First-principles data

Calculations on the band of the antisymmetric N-H stretch of NH2 bonded to Al (one mode per cell) at the reacting site after the step N-H* + Hf(NEtMe)4 → N-Hf(NEtMe)3* + HNEtMe on AlN(10-10), with one NH2 on each top Al and one H on each top N (0.9 nm² cell) with r2SCAN+rVV10 (remark: noisy force constants; the product may have lower forms) yield an interatomic force constant along the bond axis, from the Cartesian Hessian of 41.6 eV/Å².
Calculations on the band of the In-F stretch of F bonded to In (one mode per cell) on fluorinated bixbyite In2O3(111), with 10.1 F per nm² (supercell cross-section 1.8 nm²) with r2SCAN+rVV10 (remark: one of several forms of this termination; noisy force constants) yield an interatomic force constant along the bond axis, from the Cartesian Hessian of 18.0 eV/Å².